DFT results

## Sr2GeO4 in Ama2
SCAN results
mean electron mass: 0.40 electron masses

## InScGe2O7 in C2/m, C2-ordered, unlike-pair fraction 67%
r²SCAN results
mean electron mass: 0.37 electron masses

## Na2AgP in Cmcm
LDA results
mean electron mass: 0.24 electron masses

## C6H7NO3 in P2_1/m, P = 6 GPa
r²SCAN+rVV10 results
mean electron mass: 2.57 electron masses

## Ba2TlNbO6 in R-3, +1.6% [0001] uniaxial strain, lateral dimensions fixed
r²SCAN results
mean electron mass: 0.34 electron masses

## chalcopyrite AgAlS2 in I-42d, +4.5% shear strain between [110] and [001]
PBEsol results
mean electron mass: 0.21 electron masses

## Na2TlAsO4 in I-42m
MS1 results
mean electron mass: 0.71 electron masses

## Na2AgTlF6 in R3, at 7.5 GPa
SG4 results
mean electron mass: 0.57 electron masses

## Te2Se in P63mc, +3% uniaxial strain along [0001], other dimensions held
rev-vdW-DF2 results
mean electron mass: 0.09 electron masses

## C22H10Cl4N2 in P-1
r²SCAN+rVV10 results
mean electron mass: 2.21 electron masses

## ZnGaF5 in Immm, -3% uniaxial strain along [100]
PBEsol+D3(BJ) results
mean electron mass: 0.42 electron masses

## Ag3AuHg2O8 in P-1, uniaxially strained by -2% along [100]
PBEsol results
mean electron mass: 1.18 electron masses

## C2H6Hg in P2_1/c
r²SCAN results
mean electron mass: 0.85 electron masses

## In7GaP2As6 in Pmm2
r²SCAN results
mean electron mass: 0.02 electron masses

## SeO2 in P212121, +1.2% shear strain between [100] and [001]
SCAN results
remark: doubtful
mean electron mass: 1.43 electron masses

## C10H14O4Pt in P-1
r²SCAN+rVV10 results
mean electron mass: 2.49 electron masses

## PbZn2O3 in Immm, P = 2.5 GPa
PBEsol results
mean electron mass: 0.92 electron masses

## orthorhombic potassium aluminate, (001) in-plane biaxial strain of +0.8%
r²SCAN+rVV10 results
mean electron mass: 0.43 electron masses

## Pt3PdS8 in R-3m
rev-vdW-DF2 results
mean electron mass: 0.34 electron masses

## Cs3Cu2Cl3IBr in I-4m2
r²SCAN results
mean electron mass: 0.45 electron masses

## Hg2SnSiP4 in Aem2
r²SCAN results
remark: doubtful: the gap is so narrow that the bands may be inverted
mean electron mass: 0.06 electron masses

## cyclohexasulfur (sulfur), (0001) in-plane biaxial strain of +2.25%
MGGAC results
remark: doubtful
mean electron mass: 1.47 electron masses

## CS14 in R-3m, P = 2 GPa
optB88-vdW results
remark: doubtful
mean electron mass: 0.49 electron masses

## face-centered cubic argon
MS2 results
mean electron mass: 0.62 electron masses
measured: electron mass = 0.45 m_e (solid, from Wannier series of CH3I impurity, impurity exciton spectra)